Task: estimate the r2SCAN+rVV10 result for a shorted capacitor of wurtzite Zn0.67Mg0.33O (0001) between Ti(0001) electrodes (8 cation planes thick, ordered alloy with zigzag chains of the rarer cation, hcp Ti strained to fit the film, single domain) (remark: not checked against measurements).
Answer: lower principal strain of the electrode to fit the film (positive if tensile) -4.2 % and higher principal strain of the electrode to fit the film (positive if tensile) -4.2 %